[r2SCAN] monoclinic HfTi3Se8 (C2/m): min. Se–1NN distance = 2.514 Å, maximum distance from Se to its first-shell neighbors = 2.688 Å
[PBEsol] orthorhombic Au2HgSiS2Se2 (Fmm2): enthalpy of formation = -0.17 eV atom⁻¹
[r2SCAN] Hf5Ga4 (P63/mcm): ρ = 11.56 g/cm³, mean nearest-neighbour distance = 2.766 Å, cell parameter a = 8.233 Å, lattice constant c = 5.734 Å, average first-shell bond length around the Ga site = 2.869 Å
[r2SCAN+D3(BJ)] C5H4N2O2 (P21/m) (remark: doubtful): electron effective mass m* = 2.94 m0
[PET-OMat-S (machine-learned potential)] tetragonal WRu3CoSi5 (P4mm): elastic modulus C44 = 83.25 GPa, Voigt-Reuss-Hill Poisson ratio ν_VRH = 0.333, longitudinal sound velocity vl (polycrystalline) = 6.171 km/s, transverse elastic wave velocity in the polycrystal = 3.091 km/s, θD^el = 443.3 K
[HSE06] trigonal Rh2Cu7 (P-31m): N(E) within ~0.2 eV of EF = 0.262 states/eV per atom
[HSE06] Nb6Ni7 mu phase: calculated bandgap energy = 0.00 eV
[PBEsol] tetragonal KBe4As3 (P4/mmm): atomic volume = 17.1 Å3/atom
[MS-PBEl] monoclinic HfTi2Si3 (C2/c): N(E) within ~0.4 eV of EF = 0.398 states/eV per atom
[WC] Ni4Au3 (I4/mmm), no spin: N(E) within ~0.4 eV of EF = 1.627 states/eV per atom
[HSE06] monoclinic Pt2Ge2TeSe (P21), uniaxial strain ∥ [010]: +2%: cell parameter a = 6.126 Å, lattice parameter b = 6.278 Å, lattice constant c = 6.130 Å, ρ = 10.46 g/cm³, mean nearest-neighbour distance = 2.519 Å, min. Te–1NN distance = 2.621 Å
[PBEsol] tetragonal Ta2Ir5RuGe4 (I4/mmm): atomic volume = 14.5 Å3/atom
[vdW-DF-cx] orthorhombic Ga3B3N4As2 (Amm2): N(E) within ~0.4 eV of EF = 0.164 states/eV per atom
[GW (G₀W₀@r2SCAN)] orthorhombic Sn2ZnSSe2 (Cmc21): calculated bandgap energy = 2.04 eV
[PET-OMat-S (machine-learned potential)] monoclinic Y6P3As2Bi (C2/m): compression modulus = 72 GPa
[M06-HF] triclinic C10H6Te2 (P-1), (001) plane strained biaxially by -3.6%, remaining dimensions unchanged: calculated bandgap energy = 7.79 eV